Formula, Symmetry, System, Method, Remark, Result, observed
orthorhombic AlB3N2P2, "Imm2, #44", -, r2SCAN, -, m_e* 0.63 m_0, -
tetragonal NbNO (110) surface, "I4_1md, #109", 7.0-Å-thick slab, LDA, -, ionization energy 6.63 eV, -
hexagonal Li3N, "P6/mmm, #191", -, HSE06@PBE, -, theoretical energy gap 2.08 eV, band gap 2.2 eV (300 K)
ZrRuP, Pnma, "(010) surface, 3.9 Å film", PBEsol, -, "near-Fermi-level density of states (DOS, window half-width ≈ 0.2 eV) 0.814 states/eV per atom", -
monoclinic Zn4TeSSe2, "Pm, #6", -, Stillinger-Weber (force field), -, polycrystalline transverse sound velocity 2.595 km s⁻¹; Debye temperature derived from elastic moduli 301.4 K, -
trigonal InGaAl4N6, "P3m1, #156", "V_Al^0 center (site 3 of 4), 36-atom cell, μ_i = μ_i(pure element)", PET-OMat-S (machine-learned potential), -, formation energy 8.72 eV, -
Ta, Im-3m, "(110) surface, 18.5 Å film", optB88-vdW, -, electron work function 5.10 eV, "work function 4.74 eV (single crystal, (110) face, recommended from several methods)"
hexagonal NbSeTe, "P-6m2, #187", "O_i^0 center, 24-atom supercell", PBE, doubtful, "near-Fermi-level density of states (DOS, window half-width ≈ 0.4 eV) 0.746 states/eV per atom", -
orthorhombic Na2CdCl4, "Pbam, #55", -, GLLB-SC, -, theoretical minimum direct band gap 6.523 eV, -
Ge2SiN4, P21/m, "(010) surface, 7.5 Å film", PBE, doubtful: it includes the strain energy of another functional's geometry, specific surface energy 2.14 J m⁻², -
GaSe, -, "Si_Ga center in a sheet, in-plane biaxial strain ε = +2%, substitution fraction 1/18", HSE06, -, theoretical maximum bandgap in the neighbourhood of the Fermi energy 2.055 eV; theoretical energy separation between the highest filled and lowest empty states 0.000 eV; largest atomic spin magnetic moment 0.080 μB, -
YAlO3, Imma, "neutral Al-on-Y antisite, 40-atom cell, from the pure elements", TPSS, doubtful: it includes the strain energy of another functional's geometry, formation energy 3.66 eV, -
trigonal Mo2S2SeTe, "P3m1, #156", "V_S^0 center (site 1 of 2), 24-atom supercell", HSE06, "doubtful: the step to a band edge, which was taken from another method's bands, may not hold here", theoretical energy separation between the highest filled and lowest empty states 0.000 eV, -
rhombohedral In2GaAlO6, "R3, #146", -, HSE06, doubtful: it includes the strain energy of another functional's geometry, In3AlO6–Ga3AlO6 mixing energy (R3 endmembers as reference) 5.666 meV per atom, -
InGaSSe, R3m, "sheet, 2 layers", PBE+D3, -, cleaving energy 0.29 J m⁻², -
monoclinic HfSi2, "C2/c, #15", "Al_Si center (next to 4 Hf and 4 Si), substituted fraction x = 1/20", PBEsol, -, "near-Fermi-level density of states (DOS, window half-width ≈ 0.4 eV) 0.223 states/eV per atom", -